Simulation summary

4H-SiC, Sc_Si–F_C complex, 4H polytype, charge -1, spin 1/2, on the hexagonal site of Si and the quasi-cubic site of C, about Cs symmetry, nucleus: Si with 4 C at 1.84 to 1.89 Å, 5.16 Å from the atom with the most spin, mean of 2 alike by PBEsol on HSE06 geometries => net spin on the atom (in its Voronoi cell) 0.007 electrons
monoclinic HfO2 (space group P21/c), In on Hf's site next to Lu on Hf's site, charge -1, spin 1/2, about C1 symmetry, nucleus: Hf with 7 O at 2.05 to 2.21 Å, 2.1 Å from the atom with the most spin by DD-PBE0 on HSE06 geometries (remark: this charge is never the stable one) => net spin on the atom (in its Voronoi cell) -0.015 electrons
zinc-blende SiGe (space group F-43m), Ag on Si's site, an ordered alloy, charge -2, spin 1/2, about C1 symmetry, nucleus: Si with 4 Ge at 2.40 Å, 6.04 Å from the atom with the most spin by PBEsol on HSE06 geometries => net spin on the atom (in its Voronoi cell) 0.018 electrons
zinc-blende InP, Vac_In–Se_P complex, charge -1, spin 1/2, about Cs symmetry, nucleus: In with 4 P at 2.55 to 2.57 Å, 2.55 Å from the atom with the most spin by r²SCAN on HSE06 geometries => net spin on the atom (in its Voronoi cell) 0.000 electrons
C (space group Fd-3m, cubic), Cr_C center, charge 0, spin 1, about Td symmetry, nucleus: C with 4 C at 1.50 to 1.56 Å, 2.57 Å from the atom with the most spin, mean of 12 alike by r²SCAN on HSE06 geometries => net spin on the atom (in its Voronoi cell) 0.018 electrons
zinc-blende GaP, Vac_P–Cd_Ga complex, charge +1, spin 1/2, about Cs symmetry, nucleus: Ga with 3 P at 2.32 Å, with the most spin, mean of 2 alike by r²SCAN on HSE06 geometries (remark: this charge is never the stable one) => net spin on the atom (in its Voronoi cell) 0.188 electrons
c-Si, Sb_Si–Au_Si complex, charge 0, spin 1, about C3v symmetry, nucleus: Si with 4 Si at 2.36 Å, 7.69 Å from the atom with the most spin, mean of 6 alike by HSE06 hybrid DFT (remark: the ground state is unsure) => net spin on the atom (in its Voronoi cell) 0.014 electrons, net s spin on the atom (in its PAW sphere) 0.001 electrons, net p spin on the atom (in its PAW sphere) 0.006 electrons, net d spin on the atom (in its PAW sphere) 0.001 electrons
m-ZrO₂, Se_O center, charge +3, spin 1/2, on the O site with 3 Zr at a mean 2.09 Å, about C1 symmetry, nucleus: Se with 2 O at 1.90 to 2.04 Å and 4 Zr at 2.58 to 3.03 Å, part of the defect and with the most spin by DD-PBE0 on HSE06 geometries (remark: this charge is never the stable one) => net spin on the atom (in its Voronoi cell) 0.474 electrons
HfSiO4 (space group I41/amd), F on O's site next to Y on Hf's site, charge +1, spin 1/2, about Cs symmetry, nucleus: Y with 7 O at 2.16 to 2.45 Å and 1 F at 2.30 Å, part of the defect, 2.45 Å from the atom with the most spin by r²SCAN on HSE06 geometries => net spin on the atom (in its Voronoi cell) -0.004 electrons
beta-Ga2O3 (space group C2/m), Cd on Ga's site, charge +1, spin 1, on the Ga site with 6 O at a mean 2.00 Å, about Cs symmetry, nucleus: Cd with 6 O at 2.06 to 2.20 Å, part of the defect, 2.17 Å from the atom with the most spin by HSE06 hybrid DFT => net spin on the atom (in its Voronoi cell) 0.186 electrons, net s spin on the atom (in its PAW sphere) -0.041 electrons, net p spin on the atom (in its PAW sphere) -0.029 electrons, net d spin on the atom (in its PAW sphere) 0.247 electrons
zinc-blende GaAs (space group F-43m, cubic), S_As–Ga_As complex, charge 0, spin 1/2, about C1 symmetry, nucleus: As with 4 Ga at 2.45 to 2.49 Å, 3.94 Å from the atom with the most spin by DD-PBE0 on HSE06 geometries (remark: sensitive to the k-mesh) => net spin on the atom (in its Voronoi cell) 0.063 electrons
rutile TiO2 (space group P42/mnm), Tc on Ti's site, charge +1, spin 1, about C2 symmetry, nucleus: Ti with 6 O at 1.93 to 1.99 Å, 3.58 Å from the atom with the most spin, mean of 2 alike by PBEsol on HSE06 geometries => net spin on the atom (in its Voronoi cell) 0.026 electrons
ordered Hf₀.₅Zr₀.₅O₂ (space group Pc, monoclinic), Vac_O–Ga_Hf complex, polar orthorhombic phase, Hf and Zr in alternate (001) planes, charge -2, spin 1/2, on the O site with 2 Hf and 1 Zr at a mean 2.11 Å, about C1 symmetry, nucleus: Hf with 6 O at 2.03 to 2.33 Å, 3.3 Å from the atom with the most spin by DD-PBE0 on HSE06 geometries => net spin on the atom (in its Voronoi cell) 0.101 electrons
hexagonal La2O3 (space group P-3m1), Sr on La's site next to a vacancy of O, charge 0, spin 1/2, on the O site with 6 La at a mean 2.73 Å, about Cs symmetry, nucleus: La with 6 O at 2.30 to 2.71 Å, 4.12 Å from the atom with the most spin, mean of 2 alike by HSE06 hybrid DFT => net spin on the atom (in its Voronoi cell) 0.118 electrons, net s spin on the atom (in its PAW sphere) 0.003 electrons, net p spin on the atom (in its PAW sphere) 0.009 electrons, net d spin on the atom (in its PAW sphere) 0.014 electrons, net f spin on the atom (in its PAW sphere) 0.005 electrons
cubic Y₂O₃, Ca_Y–Ca_Y complex, charge -1, spin 1/2, on the Y site with 6 O at a mean 2.28 Å and the Y site with 6 O at a mean 2.28 Å, about C1 symmetry, nucleus: Y with 6 O at 2.23 to 2.32 Å, 2.32 Å from the atom with the most spin by HSE06 hybrid DFT (remark: this charge is never the stable one) => net spin on the atom (in its Voronoi cell) -0.009 electrons, net s spin on the atom (in its PAW sphere) -0.002 electrons, net p spin on the atom (in its PAW sphere) -0.006 electrons, net d spin on the atom (in its PAW sphere) -0.011 electrons, net f spin on the atom (in its PAW sphere) 0.001 electrons
alpha-Al₂O₃, Coᵢ center, charge +1, spin 1, about S6 symmetry, nucleus: Al with 6 O at 1.84 to 1.97 Å, 3.68 Å from the atom with the most spin, mean of 6 alike by HSE06 hybrid DFT => net spin on the atom (in its Voronoi cell) 0.002 electrons, net p spin on the atom (in its PAW sphere) 0.001 electrons